Relaxed structures from a DFT study of N on As's site at the perfect screw dislocation in GaAs (F-43m)

They can include metastable forms and reference structures, such as a clean host or a free molecule. Learned potentials proposed many of the starting structures, and made any amorphous part.

The defect in the dipole's cell (As287Ga288N), relaxed in r2SCAN:
576
Lattice="21.2493 -19.6576 2.0034 20.655 19.6576 -2.0062 0 0 16.0337" pbc="T T T"
Ga 30.102 10.227 -0.954
As 13.818 9.39 -0.805
Ga 13.826 6.929 -0.699
Ga 27.788 6.979 -0.654
As 27.781 9.436 -0.705
Ga 16.139 10.201 -0.637
As 16.134 12.655 -0.642
Ga 25.428 13.555 -0.592
As 18.508 6.128 -0.495
As 25.467 6.177 -0.486
Ga 20.817 6.968 -0.457
As 20.805 9.422 -0.531
Ga 23.118 10.262 -0.549
As 23.111 12.718 -0.518
Ga 18.447 13.483 -0.523
As 18.425 15.936 -0.406
Ga 18.546 3.676 -0.323
Ga 25.494 3.727 -0.292
Ga 20.727 16.783 -0.342
As 23.196 2.877 -0.233
As 20.632 19.232 -0.092
Ga 16.443 0.385 -0.014
As 14.199 -0.502 0.058
As 20.977 -0.419 0.064
Ga 23.282 0.43 0.089
Ga 5.785 0.481 0.099
As 28.076 -0.388 0.217
Ga 30.487 0.267 0.155
Ga 21.04 -2.873 0.293
As 25.713 -3.66 0.425
Ga 14.128 -2.955 0.395
As 5.684 2.922 0.375
Ga 35.916 3.538 0.417
Ga 28.032 -2.843 0.54
As 33.621 2.608 0.617
Ga 8 3.699 0.615
As 11.856 -3.885 0.699
As 8.003 6.167 0.729
As 30.405 -6.931 0.817
Ga 11.811 -6.303 0.777
Ga 31.279 6.93 0.926
As 32.756 -3.716 0.999
As 10.325 9.418 0.962
As 31.283 9.392 0.993
As 9.458 -6.975 1.124
Ga 32.733 -6.154 1.054
Ga 10.322 6.955 1.053
Ga 12.651 10.211 1.165
As 12.729 2.791 1.335
As 28.981 6.103 1.296
Ga 26.613 10.275 1.322
As 15.009 6.108 1.356
As 17.313 9.391 1.392
As 24.292 9.452 1.444
As 26.614 12.737 1.368
Ga 14.972 13.454 1.355
Ga 35.047 -2.939 1.458
Ga 7.042 -2.768 1.519
Ga 15.03 3.648 1.528
Ga 29.022 3.623 1.453
Ga 17.324 6.936 1.475
Ga 24.298 6.996 1.512
Ga 19.627 10.223 1.464
As 19.617 12.677 1.482
Ga 21.928 13.516 1.502
As 4.741 -3.642 1.569
As 21.988 6.155 1.564
As 21.896 15.968 1.638
As 10.721 -0.568 1.668
As 34.991 -0.498 1.697
As 19.722 2.85 1.726
As 26.69 2.886 1.713
Ga 22.023 3.702 1.737
Ga 37.272 0.347 1.883
Ga 12.954 0.375 1.932
Ga 2.262 0.432 1.972
Ga 19.817 0.404 2.039
As 17.52 -0.45 2.063
As 24.518 -0.394 2.115
As 6.962 -0.332 2.081
Ga 26.841 0.458 2.143
As 19.993 -16.818 2.261
Ga 22.296 -15.963 2.287
As 22.22 -3.689 2.323
Ga 17.577 -2.905 2.299
As 37.168 2.782 2.348
As 22.273 -13.508 2.436
As 15.274 -3.755 2.417
Ga 24.532 -2.847 2.38
Ga 4.526 3.728 2.396
Ga 17.601 -12.773 2.486
Ga 24.584 -12.669 2.512
As 17.609 -10.306 2.543
As 24.584 -10.211 2.548
Ga 19.924 -9.455 2.494
As 19.924 -6.994 2.451
Ga 15.278 -6.212 2.546
Ga 22.238 -6.147 2.459
As 15.285 -13.635 2.59
As 26.902 -6.915 2.609
As 29.238 -3.64 2.622
Ga 10.615 -2.916 2.617
Ga 26.897 -9.367 2.677
As 31.59 -0.396 2.665
As 9.175 3.015 2.719
Ga 12.961 -9.494 2.763
As 12.967 -7.04 2.777
Ga 29.228 -6.099 2.768
Ga 32.457 3.623 2.769
Ga 31.581 -2.838 2.911
As 32.458 6.089 2.858
Ga 30.107 10.242 3.046
As 33.9 -6.994 3.103
Ga 9.078 0.61 3.066
As 11.517 6.118 3.127
Ga 8.286 -6.101 3.19
Ga 11.523 3.65 3.23
As 13.825 9.389 3.215
Ga 13.835 6.931 3.318
Ga 27.797 6.967 3.316
As 27.788 9.433 3.285
As 8.314 -3.63 3.357
Ga 16.145 10.198 3.379
As 16.14 12.649 3.379
Ga 25.423 13.546 3.407
As 36.222 -3.758 3.459
As 30.172 2.861 3.519
As 18.497 6.12 3.512
As 25.475 6.174 3.509
Ga 20.809 6.962 3.548
As 20.799 9.417 3.475
Ga 23.113 10.256 3.454
As 23.106 12.711 3.486
Ga 18.452 13.481 3.492
Ga 38.517 -2.915 3.621
Ga 3.543 -2.837 3.627
As 16.219 2.822 3.603
As 18.43 15.934 3.614
Ga 33.754 0.338 3.697
Ga 18.531 3.665 3.681
Ga 25.506 3.722 3.692
Ga 20.729 16.784 3.676
As 23.205 2.878 3.764
As 38.45 -0.466 3.865
As 20.645 19.233 3.943
As 3.382 -0.397 3.959
Ga 16.275 0.381 3.998
Ga 40.738 0.391 3.958
As 13.947 -0.479 4.087
As 21.021 -0.424 4.055
Ga 5.651 0.438 4.057
Ga 23.319 0.432 4.064
As 23.471 -16.777 4.268
Ga 18.811 -16.011 4.301
As 18.747 -3.728 4.314
Ga 21.051 -2.877 4.297
As 27.945 -0.377 4.282
Ga 18.762 -6.185 4.45
As 25.708 -3.657 4.434
Ga 14.083 -2.926 4.401
Ga 30.235 0.479 4.376
As 5.706 2.906 4.384
Ga 35.973 3.591 4.421
As 18.791 -13.555 4.465
As 25.755 -13.475 4.523
Ga 21.102 -12.707 4.45
As 21.096 -10.25 4.499
Ga 23.411 -9.409 4.537
As 16.452 -7.03 4.534
As 23.406 -6.951 4.488
Ga 14.133 -12.787 4.639
Ga 16.45 -9.488 4.564
Ga 25.721 -6.114 4.576
Ga 28.03 -2.837 4.554
As 33.674 2.727 4.62
Ga 28.069 -12.65 4.695
As 14.139 -10.329 4.714
As 28.072 -10.196 4.702
As 11.749 -3.665 4.684
Ga 7.993 3.836 4.675
As 30.396 -6.944 4.825
Ga 11.759 -6.152 4.776
As 7.982 6.258 4.752
Ga 30.398 -9.403 4.918
Ga 31.274 6.95 4.924
As 32.726 -3.703 4.991
As 10.328 9.428 4.972
As 31.284 9.408 4.996
As 9.449 -6.951 5.136
Ga 32.723 -6.155 5.054
Ga 10.327 6.969 5.059
Ga 12.65 10.226 5.173
As 28.954 6.191 5.324
Ga 26.606 10.272 5.313
Ga 35.033 -2.927 5.436
As 12.724 2.742 5.376
As 15.003 6.094 5.376
As 17.315 9.382 5.406
As 24.289 9.447 5.445
As 26.602 12.728 5.371
Ga 14.963 13.47 5.361
Ga 7.059 -2.81 5.494
Ga 28.959 3.744 5.486
Ga 17.323 6.925 5.488
Ga 24.295 6.994 5.507
Ga 19.63 10.22 5.475
As 19.623 12.676 5.495
Ga 21.936 13.518 5.512
As 4.744 -3.657 5.569
Ga 15.029 3.626 5.552
As 21.987 6.153 5.564
As 21.909 15.974 5.648
As 34.983 -0.481 5.696
Ga 9.041 0.558 5.675
As 19.717 2.85 5.723
As 26.66 2.908 5.729
Ga 22.017 3.7 5.73
Ga 37.275 0.352 5.888
As 17.525 -0.457 6
As 6.828 -0.388 6.014
Ga 2.281 0.433 6.022
Ga 19.815 0.401 5.996
As 24.442 -0.392 6.145
Ga 12.86 0.336 6.148
Ga 26.727 0.477 6.174
As 20 -16.819 6.267
Ga 22.3 -15.968 6.293
As 22.214 -3.689 6.336
Ga 17.571 -2.907 6.29
As 22.278 -13.512 6.443
As 15.27 -3.759 6.396
Ga 24.522 -2.846 6.388
As 37.187 2.787 6.351
Ga 4.525 3.726 6.379
Ga 17.616 -12.751 6.495
Ga 24.589 -12.668 6.522
Ga 19.928 -9.447 6.506
As 19.923 -6.989 6.466
Ga 15.28 -6.215 6.539
Ga 22.234 -6.147 6.471
As 15.305 -13.598 6.601
As 17.615 -10.29 6.556
As 24.583 -10.212 6.555
As 26.899 -6.928 6.615
As 29.216 -3.646 6.633
As 31.565 -0.375 6.617
Ga 12.961 -9.485 6.734
Ga 26.902 -9.387 6.68
As 12.961 -7.029 6.723
As 9.169 2.876 6.652
Ga 29.222 -6.111 6.777
Ga 10.614 -3.013 6.829
Ga 32.457 3.671 6.777
Ga 31.54 -2.831 6.905
As 32.457 6.126 6.861
As 33.892 -6.976 7.111
As 10.703 -0.586 7.091
As 11.501 6.12 7.132
Ga 30.101 10.24 7.056
Ga 8.267 -6.109 7.207
Ga 11.479 3.654 7.205
As 13.814 9.401 7.227
Ga 13.824 6.935 7.326
Ga 27.758 7.034 7.327
As 27.77 9.475 7.298
As 8.274 -3.651 7.394
Ga 16.14 10.199 7.384
As 16.133 12.653 7.381
Ga 25.433 13.55 7.42
As 36.197 -3.737 7.457
As 30.151 2.931 7.505
As 18.512 6.125 7.522
As 25.455 6.191 7.518
As 20.81 9.418 7.484
Ga 23.124 10.258 7.463
As 23.115 12.715 7.497
Ga 18.447 13.483 7.499
Ga 38.503 -2.911 7.628
Ga 3.559 -2.829 7.633
As 16.25 2.821 7.619
Ga 20.822 6.964 7.556
As 18.423 15.936 7.618
Ga 33.748 0.373 7.694
Ga 18.549 3.674 7.691
Ga 25.466 3.742 7.695
Ga 20.726 16.783 7.679
As 23.174 2.883 7.771
As 38.426 -0.463 7.88
As 20.621 19.232 7.941
As 3.478 -0.385 7.987
Ga 16.448 0.385 7.999
Ga 40.712 0.393 7.967
As 14.203 -0.5 8.072
As 20.94 -0.423 8.067
Ga 23.226 0.437 8.071
Ga 5.783 0.482 8.12
As 23.47 -16.774 8.282
Ga 18.828 -16.008 8.31
As 18.73 -3.721 8.322
Ga 21.035 -2.876 8.305
As 27.899 -0.369 8.271
Ga 30.158 0.547 8.267
As 25.702 -3.657 8.44
Ga 14.13 -2.953 8.411
As 5.684 2.923 8.394
Ga 35.99 3.602 8.414
As 18.798 -13.552 8.47
As 25.758 -13.475 8.535
Ga 21.108 -12.706 8.456
As 21.101 -10.249 8.507
Ga 23.415 -9.408 8.547
As 16.441 -7.016 8.544
As 23.407 -6.951 8.496
Ga 18.753 -6.178 8.46
Ga 14.137 -12.751 8.645
Ga 16.446 -9.474 8.574
Ga 25.722 -6.117 8.582
Ga 28.019 -2.833 8.566
As 33.681 2.746 8.604
Ga 8 3.702 8.634
Ga 28.064 -12.632 8.739
As 14.125 -10.287 8.721
As 28.068 -10.183 8.728
As 11.859 -3.881 8.714
As 8.005 6.17 8.748
As 30.395 -6.941 8.835
Ga 11.813 -6.297 8.792
Ga 30.398 -9.401 8.93
Ga 31.275 6.966 8.937
As 32.705 -3.674 8.999
As 10.324 9.425 8.984
As 31.285 9.42 9.009
As 9.459 -6.964 9.138
Ga 32.715 -6.133 9.062
Ga 10.323 6.96 9.073
Ga 12.64 10.249 9.188
As 28.934 6.259 9.313
Ga 26.611 10.283 9.343
Ga 35.017 -2.911 9.444
As 12.732 2.791 9.353
Ga 28.905 3.838 9.439
As 15.013 6.108 9.374
As 17.317 9.389 9.41
As 26.616 12.743 9.388
Ga 14.96 13.472 9.364
Ga 7.046 -2.769 9.535
Ga 15.034 3.647 9.546
Ga 17.329 6.934 9.493
Ga 24.297 7.002 9.528
As 24.293 9.456 9.463
Ga 19.632 10.22 9.481
As 19.621 12.674 9.499
Ga 21.932 13.513 9.518
As 4.745 -3.646 9.584
As 21.99 6.156 9.583
As 10.725 -0.566 9.686
As 34.944 -0.464 9.718
As 19.72 2.85 9.745
As 26.635 2.93 9.718
As 21.899 15.965 9.655
Ga 22.019 3.703 9.755
Ga 12.959 0.375 9.949
Ga 37.25 0.357 9.906
Ga 2.255 0.431 9.998
As 17.518 -0.45 10.081
As 24.382 -0.399 10.124
As 6.966 -0.332 10.098
Ga 19.813 0.405 10.06
Ga 26.634 0.492 10.13
As 20.001 -16.817 10.281
Ga 22.303 -15.962 10.307
As 22.211 -3.691 10.343
Ga 17.578 -2.904 10.316
As 15.275 -3.752 10.434
Ga 24.52 -2.851 10.399
As 37.174 2.795 10.362
Ga 4.526 3.73 10.416
As 22.276 -13.507 10.454
Ga 17.623 -12.748 10.5
Ga 24.587 -12.667 10.53
Ga 19.931 -9.447 10.512
As 19.924 -6.989 10.47
Ga 22.236 -6.147 10.479
As 15.307 -13.59 10.599
As 17.618 -10.289 10.559
As 24.584 -10.209 10.566
As 26.896 -6.912 10.628
Ga 15.281 -6.207 10.563
As 29.213 -3.639 10.64
Ga 10.618 -2.914 10.634
As 31.581 -0.369 10.634
Ga 26.896 -9.366 10.694
As 9.177 3.017 10.735
Ga 12.965 -9.48 10.777
As 12.969 -7.029 10.793
Ga 29.221 -6.104 10.786
Ga 32.484 3.659 10.756
Ga 31.529 -2.82 10.938
As 32.457 6.115 10.864
As 33.873 -6.937 11.136
Ga 9.081 0.611 11.082
As 11.518 6.12 11.144
Ga 30.11 10.248 11.073
Ga 8.29 -6.099 11.209
Ga 11.525 3.651 11.247
As 13.824 9.398 11.223
Ga 13.835 6.937 11.33
As 27.782 9.464 11.325
As 8.317 -3.629 11.374
As 30.114 3.063 11.42
Ga 27.779 7.009 11.375
Ga 16.144 10.206 11.39
As 16.135 12.66 11.386
Ga 25.426 13.543 11.431
As 36.198 -3.738 11.451
As 18.502 6.119 11.531
As 25.466 6.192 11.539
As 20.803 9.415 11.494
Ga 23.116 10.255 11.476
As 23.109 12.709 11.505
Ga 18.45 13.485 11.502
Ga 38.499 -2.904 11.635
Ga 3.547 -2.842 11.643
As 16.224 2.82 11.621
Ga 20.813 6.961 11.569
As 18.425 15.937 11.621
Ga 33.727 0.399 11.745
Ga 29.828 0.702 11.714
Ga 18.535 3.664 11.705
Ga 25.486 3.743 11.719
Ga 20.726 16.784 11.687
As 23.195 2.883 11.792
As 38.399 -0.458 11.905
As 3.386 -0.4 11.976
Ga 16.28 0.38 12.02
Ga 40.705 0.393 11.985
As 20.642 19.233 11.952
As 13.951 -0.478 12.106
As 21.002 -0.422 12.091
Ga 5.654 0.437 12.073
Ga 23.29 0.44 12.117
As 27.779 -0.382 12.218
As 23.471 -16.776 12.29
Ga 18.821 -16.006 12.319
As 18.746 -3.726 12.334
Ga 21.049 -2.876 12.321
Ga 14.086 -2.925 12.42
As 5.707 2.906 12.401
Ga 35.968 3.6 12.43
As 18.796 -13.549 12.481
As 25.757 -13.471 12.541
Ga 21.107 -12.703 12.469
As 21.101 -10.245 12.517
As 23.411 -6.945 12.507
Ga 18.763 -6.183 12.469
As 25.712 -3.647 12.457
Ga 16.454 -9.482 12.582
Ga 23.416 -9.403 12.557
As 16.453 -7.025 12.552
Ga 25.727 -6.105 12.601
Ga 28.045 -2.84 12.592
As 33.654 2.754 12.629
Ga 14.141 -12.772 12.652
Ga 28.07 -12.643 12.714
As 14.141 -10.318 12.73
As 28.075 -10.186 12.72
As 11.75 -3.663 12.702
Ga 7.995 3.837 12.691
As 30.398 -6.924 12.844
Ga 11.762 -6.15 12.796
As 7.984 6.26 12.768
Ga 30.4 -9.389 12.939
Ga 31.283 6.936 12.958
As 10.329 9.432 12.987
As 31.286 9.396 13.018
Ga 32.697 -6.069 13.097
As 32.675 -3.585 13.065
Ga 10.328 6.973 13.074
As 9.451 -6.946 13.158
Ga 12.65 10.235 13.179
Ga 35.019 -2.919 13.433
As 12.725 2.741 13.392
As 15.005 6.092 13.385
As 28.965 6.168 13.353
As 17.313 9.386 13.417
Ga 26.607 10.272 13.358
As 26.601 12.728 13.402
Ga 14.964 13.481 13.371
Ga 7.061 -2.811 13.511
Ga 28.964 3.712 13.546
Ga 17.322 6.928 13.503
Ga 24.296 6.996 13.544
As 24.288 9.449 13.473
Ga 19.629 10.222 13.49
As 19.621 12.678 13.507
Ga 21.935 13.518 13.527
As 4.747 -3.66 13.588
Ga 15.029 3.625 13.567
As 21.988 6.154 13.591
As 34.883 -0.493 13.739
Ga 9.044 0.557 13.69
As 21.908 15.974 13.66
As 19.722 2.85 13.75
As 26.66 2.911 13.75
Ga 22.023 3.701 13.766
Ga 37.194 0.358 13.933
As 17.528 -0.456 14.028
As 6.831 -0.389 14.029
Ga 2.279 0.433 14.033
Ga 19.818 0.402 14.037
As 24.474 -0.387 14.176
Ga 12.86 0.335 14.166
Ga 26.77 0.492 14.236
As 19.992 -16.817 14.291
Ga 22.297 -15.966 14.314
Ga 17.572 -2.907 14.312
As 15.27 -3.761 14.415
As 22.219 -3.685 14.356
Ga 24.529 -2.844 14.416
As 37.15 2.787 14.377
Ga 4.525 3.727 14.395
As 22.281 -13.507 14.462
Ga 17.616 -12.75 14.51
Ga 24.595 -12.657 14.54
Ga 19.929 -9.446 14.523
As 19.925 -6.987 14.484
Ga 22.238 -6.144 14.49
As 15.301 -13.593 14.616
As 17.616 -10.289 14.573
As 24.597 -10.197 14.573
As 26.936 -6.888 14.634
Ga 15.279 -6.217 14.559
Ga 26.919 -9.358 14.698
As 12.961 -7.033 14.742
As 29.325 -3.538 14.662
As 9.17 2.874 14.667
Ga 12.962 -9.49 14.755
Ga 29.267 -6.03 14.794
Ga 10.614 -3.014 14.848
Ga 32.458 3.623 14.831
As 32.464 6.087 14.887
As 33.892 -6.965 15.116
Ga 31.666 -2.539 15.058
As 10.702 -0.587 15.108
As 11.501 6.118 15.145
Ga 8.267 -6.11 15.23
Ga 11.478 3.653 15.22
N 31.855 -0.663 15.327
As 8.273 -3.652 15.414
As 36.194 -3.73 15.463
As 30.214 2.723 15.452
Ga 38.499 -2.911 15.637
Ga 3.558 -2.829 15.648
As 16.248 2.821 15.636
Ga 33.556 0.1 15.773
As 38.423 -0.463 15.882
As 3.481 -0.385 15.996
Ga 40.709 0.394 15.972
As 23.469 -16.774 16.299
Ga 18.804 -16.014 16.33
As 18.733 -3.72 16.341
As 18.788 -13.558 16.488
Ga 21.101 -12.709 16.474
As 21.1 -10.252 16.523
As 23.413 -6.951 16.512
Ga 18.752 -6.179 16.478
As 25.759 -13.474 16.551
Ga 16.443 -9.481 16.593
Ga 23.415 -9.408 16.563
As 16.44 -7.021 16.563
Ga 25.73 -6.116 16.597
Ga 14.134 -12.767 16.672
As 14.123 -10.301 16.74
As 28.071 -10.179 16.743
Ga 28.065 -12.629 16.754
Ga 30.399 -9.393 16.943
